Computed values

DFT-PBEsol run on Na3GaP2O8 [C2/m], on the lattice of Na3InP2O8 finished: minimum optical phonon frequency ω_min at the Γ point (imaginary modes negative) = 76.79 cm-1, relative permittivity ε_r (electronic contribution, averaged over directions) = 2.797, long-wavelength index of refraction (isotropic average) = 1.672
DFT-PBEsol run on Sr₃PCl₃ [Pm-3m] finished: minimum optical phonon frequency ω_min at the Γ point (imaginary modes negative) = 59.31 cm-1, relative permittivity ε_r (electronic contribution, averaged over directions) = 4.442, Tr(κ_L)/3 at 300 K = 3.129 W/(m K), mean κ_lat of the monoisotopic crystal at T = 300 K = 3.144 W/(m K), long-wavelength index of refraction (isotropic average) = 2.108, birefringence (n_e − n_o) = 0.000
DFT-HSE06 run on BaMg₂N₂ [P-3m1] finished: minimum optical phonon frequency ω_min at the Γ point (imaginary modes negative) = 86.52 cm-1
DFT-HSE06 run on Ba2N [P4/nmm], on the lattice of Ba2O finished: minimum optical phonon frequency ω_min at the Γ point (imaginary modes negative) = 28.56 cm-1
PET-MAD-S 1.6 (machine-learned potential) run on AgZn₂Ga [R3m], +3.38% shear strain between [1-100] and [11-20] finished: minimum optical phonon frequency ω_min at the Γ point (imaginary modes negative) = 52.01 cm-1
PET-MAD-S 1.6 (machine-learned potential) run on AlInGa2As3Sb [Amm2], +3% biaxial strain in the (001) plane finished: minimum optical phonon frequency ω_min at the Γ point (imaginary modes negative) = 42.75 cm-1
HSE06+D3 run on Hf₂TiS₆ [P-3m1], +2% biaxial strain in the (0001) plane finished: minimum optical phonon frequency ω_min at the Γ point (imaginary modes negative) = 15.21 cm-1
HSE12s run on TaFe2In [Fm-3m] finished: minimum optical phonon frequency ω_min at the Γ point (imaginary modes negative) = 161.1 cm-1
MACE-MPA-0 (machine-learned potential) run on alpha-diplatinum silicide, +3.6% shear strain between [110] and [001] (remark: doubtful) finished: minimum optical phonon frequency ω_min at the Γ point (imaginary modes negative) = 149.1 cm-1
DFT (LDA) run on LaRhH₆ [R-3m] finished: minimum optical phonon frequency ω_min at the Γ point (imaginary modes negative) = 89.17 cm-1
MACE-MPA-0 (machine-learned potential) run on RbLiCd3O4 [Cm] finished: minimum optical phonon frequency ω_min at the Γ point (imaginary modes negative) = 54.26 cm-1
DFT-HSE06 run on TiWMo₂Si₈ [P4/mmm] finished: minimum optical phonon frequency ω_min at the Γ point (imaginary modes negative) = 112.7 cm-1